DFT results

Compound; System; Functional; Remark; Result
adsorbed Si2Cl6 on clean NiAl(110); molecular adsorption, coverage 1.08 nm⁻²; r2SCAN+rVV10; at best metastable, as a reacted form is lower in r2SCAN+rVV10; "total Bader charge summed over the adsorbate atoms, net of nuclear charge -0.07 e; change in work function on adsorption (ΔΦ) -0.23 eV"
CHCCHCC adsorbed on Ru(0001); -; rev-vdW-DF2; -; "q_Bader(ads) -1.15 e; adsorbate-induced work function change, one adsorbate per 1.02 nm² -0.50 eV; top harmonic vibrational frequency of the adsorbed species 3041 1/cm"
freestanding WS2 monolayer with adsorbed TiCl4; molecular adsorption, coverage 0.72 nm⁻²; r2SCAN+rVV10; -; "total Bader charge summed over the adsorbate atoms, net of nuclear charge -0.01 e; adsorbate-induced shift of the vacuum level 0.00 eV"
Mo(PhEt)2 adsorbed on Mo(110) precovered with 4.6 H per nm²; 1.75 nm² cell, PhEt: ethylbenzene; rev-vdW-DF2; -; "q_Bader(ads) -0.59 e; ΔΦ_ads -1.08 eV; top harmonic vibrational frequency of the adsorbed species 3094 1/cm"
Co(0001) with adsorbed cyclo-C(CH3)N(CH3)SiHN(CH3); -; rev-vdW-DF2; -; "q_Bader(ads) -0.07 e; adsorbate-induced work function change, one adsorbate per 0.85 nm² -1.40 eV; top harmonic vibrational frequency of the adsorbed species 3033 1/cm"
CH2(ads) on CoSi2(111) with Si termination; -; rev-vdW-DF2; -; "q_Bader(ads) -0.87 e; adsorbate-induced work function change, one adsorbate per 1.12 nm² -0.15 eV; top harmonic vibrational frequency of the adsorbed species 3051 1/cm"
Mo(NH)F6 adsorbed on Mo/N-terminated β-Mo2N(001); -; rev-vdW-DF2; some starts fell apart, so it may be short-lived; "q_Bader(ads) -1.83 e; adsorbate-induced work function change, one adsorbate per 1.08 nm² 1.79 eV; top harmonic vibrational frequency of the adsorbed species 3322 1/cm"
Ir adatom bearing a cyclic CH2CHCHCHCHCH ligand on Ir(111); -; rev-vdW-DF2; -; "q_Bader(ads) 0.36 e; adsorbate-induced work function change, one adsorbate per 1.03 nm² -1.43 eV; top harmonic vibrational frequency of the adsorbed species 3104 1/cm"
SiBr4 on Si(100)-(2×1) bearing an OH–H pair on every dimer in the same-side (non-alternating) arrangement along the row; molecular adsorption, coverage 0.85 nm⁻²; r2SCAN+rVV10; -; "total Bader charge summed over the adsorbate atoms, net of nuclear charge 0.02 e; adsorbate-induced shift of the vacuum level -0.03 eV"
CH3CH(C)NCHC on Ni(111); -; rev-vdW-DF2; -; "q_Bader(ads) -0.68 e; adsorbate-induced work function change, one adsorbate per 0.85 nm² -0.25 eV; top harmonic vibrational frequency of the adsorbed species 3037 1/cm"
H2O adsorbed on GaN(10-10), with one NH2 on each top Ga and one H on each top N; coverage 1.01 per nm², intact; r2SCAN+rVV10; -; "total Bader charge summed over the adsorbate atoms, net of nuclear charge -0.07 e; adsorbate-induced shift of the vacuum level -0.16 eV"
Cu(vtms) adsorbed on Cu(111); vtms: vinyltrimethylsilane, SiC5H12; rev-vdW-DF2; -; "q_Bader(ads) 0.21 e; adsorbate-induced work function change, one adsorbate per 0.9 nm² -1.02 eV; top harmonic vibrational frequency of the adsorbed species 3088 1/cm"
Pt(cod) adsorbed on Si-terminated PtSi(011) (axes b < a < c); cod: 1,5-cyclooctadiene; rev-vdW-DF2; -; "q_Bader(ads) -0.20 e; adsorbate-induced work function change, one adsorbate per 1.58 nm² -1.00 eV; top harmonic vibrational frequency of the adsorbed species 3062 1/cm"
adsorbed CH3NH on Si-terminated tetragonal MoSi2(112); -; rev-vdW-DF2; -; "q_Bader(ads) -0.73 e; adsorbate-induced work function change, one adsorbate per 1.24 nm² -0.36 eV; top harmonic vibrational frequency of the adsorbed species 3461 1/cm"
pyridine adsorbed on a free monolayer of MoS2; molecular adsorption, coverage 0.72 nm⁻²; r2SCAN+rVV10; -; "total Bader charge summed over the adsorbate atoms, net of nuclear charge 0.02 e; adsorbate-induced shift of the vacuum level -0.15 eV"
Ti(CH3)Cp adsorbed on Si-terminated C49-TiSi2(021) (axes a < c < b); -; rev-vdW-DF2; -; "q_Bader(ads) 0.12 e; adsorbate-induced work function change, one adsorbate per 1.36 nm² -0.70 eV; top harmonic vibrational frequency of the adsorbed species 3153 1/cm"